Calculated properties

DD-PBE0 on HSE06 geometries predicts that the Li_Ga-H_i associate in wurtzite GaN (charge +1, spin 1, about Cs symmetry, nucleus: Ga with 4 N at 1.91 to 1.96 Å, 3.84 Å from the atom with the most spin, mean of 2 alike) has a quadrupole coupling eQVzz/h of ⁶⁹Ga of -13.3 MHz and a net spin on the atom (in its Voronoi cell) of 0.000 electrons.
DD-PBE0 on HSE06 geometries gives F on O's site next to Li on Ga's site in β-Ga2O3 [C2/m] (charge 0, spin 1/2, on the Ga site with 4 O at a mean 1.84 Å and the O site with 3 Ga at a mean 1.91 Å, about C1 symmetry, nucleus: Ga with 6 O at 1.92 to 2.08 Å, 2.02 Å from the atom with the most spin) a quadrupole coupling eQVzz/h of ⁶⁹Ga of -10.2 MHz and a net spin on the atom (in its Voronoi cell) of -0.006 electrons.